Simulation summary

## α-AlF$_3$(01-12) at the pentacoordinated surface site, ligand transfer F* + AlCl(CH3)2 → Cl* + AlF(CH3)2, which hands Cl to a top Al atom (originally bonded to 5 F), 1.92 nm² surface cell
r2SCAN+rVV10 results
remark: not checked against measurements
E(most strongly bound state found) − E(separated reactants): -2.81 eV